DFT results

crystal, space group, case, functional, result, measured
tetragonal U₂Ru₂Sn, P4/mbm, -, r²SCAN, volume 20 Å³/atom, -
minium (Pb₃O₄), -, -, G₀W₀@r²SCAN, computed band gap by G0W0 2.51 eV, band gap 2.14 eV (red lead)
double perovskite Ba₂InNbO₆, -, -, r²SCAN, magnetic moment 0.0 μB/atom, -
PtCdSi, Pnma, -, r²SCAN, shear modulus 40 GPa; Young's modulus 110 GPa, -
tetragonal GeAsTe₂, P4/mmm, -, r²SCAN+rVV10, bulk modulus 61 GPa, -
SiAsS, P-1, -, r²SCANh, computed least direct gap 2.66 eV; computed band gap with spin-orbit coupling 2.00 eV; density 3.03 g/cm³, -
monoclinic CuMg₂V₂O₈ (101̄) surface, P2₁/c, -, r²SCAN+U, surface energy 0.9 J/m2, -
orthorhombic Tl₂Ni₃S₄, Fmmm, elements: metals, r²SCAN, energy of the cheapest swap of two unlike atoms 3.01 eV, -